* Si(100)-(2×1), with one NH2 and one H on each dimer, and every NH2 on the same side of the row, reaction N-H* + InMe3 → N-InMe2* + CH4 (first ligand exchange), 1.18 nm² cell: r²SCAN+rVV10 (remark: this method missed its lab check on barriers) forward reaction barrier from the adsorbed state 0.99 eV, apparent barrier referenced to separated reactants 0.01 eV, activation energy of the reverse reaction starting from the adsorbed products 1.64 eV
* dehydrated surface of amorphous SiO2 bearing strained, exposed Si centers and 1.4 free OH groups per square nanometer, reaction O-H* + Ge2H6 → O-GeH2(GeH3)* + H2, A = 1.45 nm² per cell: ωB97M-V//r²SCAN+rVV10 (remark: r2SCAN+rVV10 missed its lab check on barriers; one patch of a glass that a learned potential made; the slab has a lower form) transition-state energy relative to the adsorbed state 2.17 eV, transition-state energy referenced to the reactants at infinite separation 1.58 eV
* clean Ge(001)-2×1 terminated by a monolayer of Si, reaction SiH4(g) → SiH3* + H* (dissociative adsorption) at the two atoms of one dimer (bare Si and bare Si), A = 2.56 nm² per surface cell: RPBE//r²SCAN+rVV10 (remark: r2SCAN+rVV10 missed its lab check on barriers) forward reaction barrier from the adsorbed state 0.26 eV, apparent barrier referenced to separated reactants 0.30 eV, reverse barrier height Eb,rev 1.91 eV, energetic span δE, max(Ej − Ei) with state j after state i 0.30 eV
* amorphous HfO2 surface with an OH density of 6.7 nm⁻², reaction PCl3 → PCl2* + Cl*, A = 1.19 nm² per cell: ωB97M-V//r²SCAN+rVV10 (remark: r2SCAN+rVV10 missed its lab check on barriers; an unconfirmed saddle; one patch of a glass that a learned potential made; other bonds change too) transition-state energy relative to the adsorbed state 0.48 eV, transition-state energy referenced to the reactants at infinite separation -0.39 eV